Simulation summary

Q: What does ωB97M-V/SMD//B3LYP-D4 give for the aqueous cleavage of the Si-N bond of Si(NH2)2-NH in the ring Si(NH2)2NH(SiH2NH)2 (a cluster model of silicon nitride) by water (extra explicit H2O: 3, medium: pure water, mechanism: associative) (remark: this method missed its lab check; in ωB97M-V/SMD it lies below a neighboring minimum, so is no barrier from that side)?
A: The free energy of the third transition state (Si-N bond breaking with hydrogen transfer) with respect to the isolated reactants at 25 °C is 31.0 kJ/mol.

Q: What does r2SCAN+rVV10 give for C substitutional at the Cl site of freestanding single-layer BiOCl (remark: the same atoms are lower as another defect; not checked against measurements)?
A: The formation energy when neutral (from graphite and Cl2 gas) is 8.09 eV.

Q: What does RPBE//rev-vdW-DF2 give for the reaction 55 TiAl(s) + Ti(N(CH3)2)3Cp(g) → 55/2 TiAl2(s) + 3 Ti2N(s) + 23/2 TiH2(s) + 11 TiC(s) (remark: this method missed its lab check, putting depositions too far uphill)?
A: The ΔE_elec of reaction is -28.19 eV, the Gibbs free energy of reaction at 200 °C and 1 bar partial pressure of each gas is -26.66 eV, the Gibbs free energy of reaction at 300 °C and 1 bar partial pressure of each gas is -25.93 eV and the Gibbs free energy of reaction at 400 °C and 1 bar partial pressure of each gas is -25.24 eV.

Task: estimate the rev-vdW-DF2 result for the reaction cyclo[CH2CH2CHCHCH]* → CpH* + H* on Si-terminated CoSi2(111) (remark: this method missed its lab check).
Answer: activation energy from the adsorbed reactant 0.73 eV